Simulation summary

At the DFT-PBEsol level, Cd9Al2Zn13O24 (space group P3, No. 143) (two widely spaced dopants) (remark: doubtful: the moment doesn't fit the electron count, so bands are partly filled on this k-mesh) shows a total spin magnetic moment of the cell of 0.847 μB and a maximum site-projected spin moment of 0.024 μB.